HgCd3S4 (space group Pmn21), at 300 K by r2SCAN+rVV10 => cubic anharmonic force as a percentage of the harmonic force at classical thermal displacements 24, percent 4-phonon contribution to τ⁻¹ of heat-carrying phonons 32, coherence contribution to lattice thermal conductivity in percent 8
Eu3RbF10 (space group #225), at a temperature of 300 K by r2SCAN => cubic anharmonic force as a percentage of the harmonic force at classical thermal displacements 20, percent 4-phonon contribution to τ⁻¹ of heat-carrying phonons 17, coherence contribution to lattice thermal conductivity in percent 20
tolbachite (CuCl2) (space group C2/m), at 300 K by r2SCAN+rVV10 => cubic anharmonic force as a percentage of the harmonic force at classical thermal displacements 21, percent 4-phonon contribution to τ⁻¹ of heat-carrying phonons 24, coherence contribution to lattice thermal conductivity in percent 2
ReAlGe (space group I4mm), at 300 K by r2SCAN => cubic anharmonic force as a percentage of the harmonic force at classical thermal displacements 12, percent 4-phonon contribution to τ⁻¹ of heat-carrying phonons 5, coherence contribution to lattice thermal conductivity in percent 0.00
Rb3Mn2Br2Cl5 (space group I4/mmm), at 300 K by r2SCAN+U+rVV10 => cubic anharmonic force as a percentage of the harmonic force at classical thermal displacements 25, percent 4-phonon contribution to τ⁻¹ of heat-carrying phonons 18, coherence contribution to lattice thermal conductivity in percent 25
V2Mg2CuO8 (space group #14), at a temperature of 600 K by r2SCAN => cubic anharmonic force as a percentage of the harmonic force at classical thermal displacements 22, percent 4-phonon contribution to τ⁻¹ of heat-carrying phonons 12, coherence contribution to lattice thermal conductivity in percent 21
double perovskite barium zinc tungstate, at a temperature of 600 K by r2SCAN => cubic anharmonic force as a percentage of the harmonic force at classical thermal displacements 22, percent 4-phonon contribution to τ⁻¹ of heat-carrying phonons 19, coherence contribution to lattice thermal conductivity in percent 20
Co2Na3SbO6 (space group #12), at a temperature of 300 K by r2SCAN+U => cubic anharmonic force as a percentage of the harmonic force at classical thermal displacements 17, percent 4-phonon contribution to τ⁻¹ of heat-carrying phonons 7, coherence contribution to lattice thermal conductivity in percent 5
CuTi2O10P2 (space group #14), at a temperature of 600 K by r2SCAN => cubic anharmonic force as a percentage of the harmonic force at classical thermal displacements 19, percent 4-phonon contribution to τ⁻¹ of heat-carrying phonons 27, coherence contribution to lattice thermal conductivity in percent 41
Dy2CdTe4 (space group Fd-3m), at 300 K by r2SCAN+rVV10 => cubic anharmonic force as a percentage of the harmonic force at classical thermal displacements 22, percent 4-phonon contribution to τ⁻¹ of heat-carrying phonons 13, coherence contribution to lattice thermal conductivity in percent 6
Al2GeO5 (space group #63), at a temperature of 600 K by r2SCAN => cubic anharmonic force as a percentage of the harmonic force at classical thermal displacements 16, percent 4-phonon contribution to τ⁻¹ of heat-carrying phonons 16, coherence contribution to lattice thermal conductivity in percent 24
L12 GaFe3, at a temperature of 600 K by r2SCAN => cubic anharmonic force as a percentage of the harmonic force at classical thermal displacements 19, percent 4-phonon contribution to τ⁻¹ of heat-carrying phonons 16, coherence contribution to lattice thermal conductivity in percent 5
Pt2RbS3 (space group #166), at a temperature of 300 K by r2SCAN => cubic anharmonic force as a percentage of the harmonic force at classical thermal displacements 16, percent 4-phonon contribution to τ⁻¹ of heat-carrying phonons 13, coherence contribution to lattice thermal conductivity in percent 5
Pt4Zr3Sb4 (space group #121), at a temperature of 600 K by r2SCAN => cubic anharmonic force as a percentage of the harmonic force at classical thermal displacements 20, percent 4-phonon contribution to τ⁻¹ of heat-carrying phonons 6, coherence contribution to lattice thermal conductivity in percent 4
Ga2SeS2 (space group #109), at a temperature of 600 K by r2SCAN+rVV10 => cubic anharmonic force as a percentage of the harmonic force at classical thermal displacements 25, percent 4-phonon contribution to τ⁻¹ of heat-carrying phonons 30, coherence contribution to lattice thermal conductivity in percent 8
BiAlO3 (space group Pcca), at 600 K by r2SCAN => cubic anharmonic force as a percentage of the harmonic force at classical thermal displacements 20, percent 4-phonon contribution to τ⁻¹ of heat-carrying phonons 20, coherence contribution to lattice thermal conductivity in percent 28
Ni3Ta2S8 (space group #55), at a temperature of 600 K by r2SCAN => cubic anharmonic force as a percentage of the harmonic force at classical thermal displacements 21, percent 4-phonon contribution to τ⁻¹ of heat-carrying phonons 7, coherence contribution to lattice thermal conductivity in percent 2
CuLaTeS (space group #14), at a temperature of 300 K by r2SCAN => cubic anharmonic force as a percentage of the harmonic force at classical thermal displacements 20, percent 4-phonon contribution to τ⁻¹ of heat-carrying phonons 9, coherence contribution to lattice thermal conductivity in percent 8
GaScS3 (space group #62), at a temperature of 600 K by r2SCAN => cubic anharmonic force as a percentage of the harmonic force at classical thermal displacements 26, percent 4-phonon contribution to τ⁻¹ of heat-carrying phonons 12, coherence contribution to lattice thermal conductivity in percent 5
xenotime-type dysprosium arsenate, at a temperature of 300 K by r2SCAN => cubic anharmonic force as a percentage of the harmonic force at classical thermal displacements 14, percent 4-phonon contribution to τ⁻¹ of heat-carrying phonons 5, coherence contribution to lattice thermal conductivity in percent 3
CsLaZnTe3 (space group Cmcm), at 300 K by r2SCAN+rVV10 => cubic anharmonic force as a percentage of the harmonic force at classical thermal displacements 22, percent 4-phonon contribution to τ⁻¹ of heat-carrying phonons 12, coherence contribution to lattice thermal conductivity in percent 11
Zn3MnFe8O16 (space group P-4m2), at 300 K by r2SCAN+U => cubic anharmonic force as a percentage of the harmonic force at classical thermal displacements 17, percent 4-phonon contribution to τ⁻¹ of heat-carrying phonons 4, coherence contribution to lattice thermal conductivity in percent 3
wurtz-stannite CdLi2GeO4, at a temperature of 600 K by r2SCAN => cubic anharmonic force as a percentage of the harmonic force at classical thermal displacements 26, percent 4-phonon contribution to τ⁻¹ of heat-carrying phonons 12, coherence contribution to lattice thermal conductivity in percent 13
MnMg2O4 (space group #65), at a temperature of 300 K by r2SCAN+U => cubic anharmonic force as a percentage of the harmonic force at classical thermal displacements 13, percent 4-phonon contribution to τ⁻¹ of heat-carrying phonons 4, coherence contribution to lattice thermal conductivity in percent 1
VNaO2F2 (space group #4), at a temperature of 300 K by r2SCAN => cubic anharmonic force as a percentage of the harmonic force at classical thermal displacements 17, percent 4-phonon contribution to τ⁻¹ of heat-carrying phonons 17, coherence contribution to lattice thermal conductivity in percent 20
strontium tantalum oxynitride (space group #9), at a temperature of 600 K by r2SCAN => cubic anharmonic force as a percentage of the harmonic force at classical thermal displacements 20, percent 4-phonon contribution to τ⁻¹ of heat-carrying phonons 19, coherence contribution to lattice thermal conductivity in percent 28
PdMg2F8 (space group #12), at a temperature of 300 K by r2SCAN => cubic anharmonic force as a percentage of the harmonic force at classical thermal displacements 17, percent 4-phonon contribution to τ⁻¹ of heat-carrying phonons 13, coherence contribution to lattice thermal conductivity in percent 7
MnY2BaS5 (space group #140), at a temperature of 300 K by r2SCAN => cubic anharmonic force as a percentage of the harmonic force at classical thermal displacements 18, percent 4-phonon contribution to τ⁻¹ of heat-carrying phonons 11, coherence contribution to lattice thermal conductivity in percent 29
CrAuF6 (space group #148), at a temperature of 300 K by r2SCAN+U => cubic anharmonic force as a percentage of the harmonic force at classical thermal displacements 21, percent 4-phonon contribution to τ⁻¹ of heat-carrying phonons 9, coherence contribution to lattice thermal conductivity in percent 4
In7GaP8 (space group F-43m), at 600 K by r2SCAN+rVV10 => cubic anharmonic force as a percentage of the harmonic force at classical thermal displacements 25, percent 4-phonon contribution to τ⁻¹ of heat-carrying phonons 36
Rh3FeZn2O8 (space group #166), at a temperature of 600 K by r2SCAN+U => cubic anharmonic force as a percentage of the harmonic force at classical thermal displacements 21, percent 4-phonon contribution to τ⁻¹ of heat-carrying phonons 10, coherence contribution to lattice thermal conductivity in percent 3
Zn2CdMgTe4 (space group #121), at a temperature of 300 K by r2SCAN+rVV10 => cubic anharmonic force as a percentage of the harmonic force at classical thermal displacements 23, percent 4-phonon contribution to τ⁻¹ of heat-carrying phonons 20, coherence contribution to lattice thermal conductivity in percent 1